First-principles data

r²SCAN molecular dynamics predicts that the recoil ejection of H from the surface of a-HfO$_2$ dosed with 10.0 HF per nm², starting from the bare surface (one trajectory with 7.709 eV imparted along the outward normal to H lying 2.12 Å below the uppermost atom and held to the surface by 1 H-F bond, 1.19 nm² surface cell at 0 K) (remark: a learned potential made the glass) has an outward z-displacement of H at time 1.42 fs of 0.54 Å, an outward z-displacement of H at time 2.96 fs of 1.07 Å, an outward z-displacement of H at time 4.82 fs of 1.58 Å, an outward z-displacement of H at time 7.19 fs of 2.02 Å, an outward z-displacement of H at time 11.53 fs of 2.51 Å and an outward z-displacement of H at time 18.55 fs of 3.03 Å.
r²SCAN molecular dynamics predicts that the recoil ejection of H from the surface of GaAs(100)-(2×2), ending in As dimers with one H each (kick along the outward normal to the H atom, which has 1 H-As bond to the surface and is outermost, 1.28 nm² cell at 0 K, one trajectory after a recoil of 3.245 eV) has an outward z-displacement of H at time 2.31 fs of 0.53 Å, an outward z-displacement of H at time 5.51 fs of 1.05 Å, an outward z-displacement of H at time 10.48 fs of 1.56 Å and an outward z-displacement of H at time 17.6 fs of 2.06 Å.